DFT results

Formula & Symmetry & System & Functional & Remark & ¹¹B nuclear quadrupole coupling eQV_zz/h [MHz] & Atomic spin population (Voronoi partitioning) [electrons] \\
\hline
BN & F-43m & Mn on B's site, charge 0, spin 2, about D2d symmetry, nucleus: B with 4 N at 1.50 to 1.58 Å, 2.63 Å from the atom with the most spin, mean of 4 alike & r2SCAN on HSE06 geometries & the ground state is unsure & 0.33 & 0.016 \\